DFT results

r2SCAN+rVV10 run on W(CO)6 adsorbed on bare wurtzite ZnO(10-10), coverage 0.75 per nm², intact finished: min. d(W–Zn), adsorbate W to surface Zn = 2.87 Å, min. d(O–Zn), adsorbate O to surface Zn = 2.05 Å, min. d(C–O), adsorbate C to surface O = 1.37 Å, maximum change in W–C bond length upon adsorption = 0.195 Å, maximum change in C–O bond length upon adsorption = 0.100 Å